At the rVV10 level, OsHBr6 in #12 (at 8 GPa) shows a highest zone-centre vibration of the computed cell of 1025 cm⁻¹ and a largest spin moment on one atom of 0.993 μB. According to r2SCAN meta-GGA, Al3GaSiO8 in #8 has a highest zone-centre vibration of the computed cell of 940.1 cm⁻¹ and an energy of mixing from Al4SiO8 and Ga4SiO8 in the C2/m structure of 9.206 meV/atom. According to PET-OMat-S (machine-learned potential), AlIn2P3 in P6322 has a highest zone-centre vibration of the computed cell of 280.6 cm⁻¹. At the DFT (PBEsol) level, Lu2S2Te in #71 shows a highest zone-centre vibration of the computed cell of 326.4 cm⁻¹. At the r2SCAN meta-GGA level, MgNiO2 in Pmmm (-1.5% uniaxial strain along [001]) shows a highest zone-centre vibration of the computed cell of 563.6 cm⁻¹, a largest spin moment on one atom of 1.574 μB, an energy relative to the unstrained cell of 2.109 meV/atom and a uniaxial stress, positive in tension of -5.143 GPa. At the r2SCAN meta-GGA level, Ba2HfO4 in I4/mmm shows a highest zone-centre vibration of the computed cell of 801.4 cm⁻¹. At the MACE-MPA-0+D3(BJ) (machine-learned potential) level, La5Lu3O12 in Pm shows a highest zone-centre vibration of the computed cell of 562.0 cm⁻¹. According to r2SCAN meta-GGA, Au2In2TeSe3 in #1 has a highest zone-centre vibration of the computed cell of 228.3 cm⁻¹ and an energy of mixing from AuInTe2 and AuInSe2 in the P1 structure of 4.579 meV/atom. According to HSE06 hybrid DFT, KRbMg2Bi2 in #99 has a highest zone-centre vibration of the computed cell of 250.3 cm⁻¹ and an energy of mixing from RbMgBi and KMgBi in the P4/nmm structure of 2.052 meV/atom. According to r2SCAN meta-GGA, ScAuGe in F-43m has a highest zone-centre vibration of the computed cell of 250.2 cm⁻¹. At the r2SCAN meta-GGA level, BaMg2Sb2 in #164 shows a highest zone-centre vibration of the computed cell of 244.2 cm⁻¹. According to MACE-MPA-0 (machine-learned potential), CrB-type YCo has a highest zone-centre vibration of the computed cell of 311.7 cm⁻¹.